compound  symmetry  case  theory  result
BiCrIrO6 (bismuth chromium iridium oxide)  P4_2nm, #102  recoil-free γ-ray resonance absorption by iridium-193  r²SCAN  isomer shift against Ir metal (Ir) -0.66 mm/s
intermetallic Sr3Ir2Ga3  Cmcm, #63  recoil-free γ-ray resonance absorption by iridium-193  r²SCAN  isomer shift against Ir metal (Ir) 1.05 mm/s
LaRuIrGe2 (lanthanum ruthenium iridium germanide)  I-4m2, #119  recoil-free γ-ray resonance absorption by iridium-193  r²SCAN  isomer shift against Ir metal (Ir) -0.44 mm/s
intermetallic Ba3IrIn3  C2/m, #12  recoil-free γ-ray resonance absorption by iridium-193  r²SCAN  isomer shift against Ir metal (Ir) 0.80 mm/s
intermetallic TaIrCuGa  F-43m, #216  recoil-free γ-ray resonance absorption by iridium-193  r²SCAN  isomer shift against Ir metal (Ir) 1.06 mm/s; quadrupole splitting (Ir) 0.00 mm/s
Tl3IrF6 (thallium iridium fluoride)  Immm, #71  recoil-free γ-ray resonance absorption by iridium-193  r²SCAN  isomer shift against Ir metal (Ir) -3.01 mm/s
intermetallic RhIrPt6  P4/mmm, #123  recoil-free γ-ray resonance absorption by iridium-193  r²SCAN  isomer shift against Ir metal (Ir) -0.70 mm/s
intermetallic MgTaRhIr  I-4m2, #119  recoil-free γ-ray resonance absorption by iridium-193  r²SCAN  isomer shift against Ir metal (Ir) 1.07 mm/s
intermetallic Y3IrSn2  Pnma, #62  recoil-free γ-ray resonance absorption by iridium-193  r²SCAN  isomer shift against Ir metal (Ir) 0.92 mm/s
SrIrO4  Pbcm  193Ir Mössbauer spectrum  r²SCAN  isomer shift against Ir metal (Ir) 0.45 mm/s
IrAg2Sn8  P-1  193Ir Mössbauer spectrum  r²SCAN  isomer shift against Ir metal (Ir) -0.68 mm/s
intermetallic FeIr2Al8  Immm, #71  recoil-free γ-ray resonance absorption by iridium-193  r²SCAN  isomer shift against Ir metal (Ir) 0.49 mm/s